Task: estimate the DFT (r2SCAN) result for Au6 Ba12 Mg1 (Im-3).
Answer: volume 43.3 Å3/atom

Q: What does r²SCAN+rVV10 give for At4 K2 Pd1 (P4/mmm)?
A: The volume is 43.6 Å3/atom.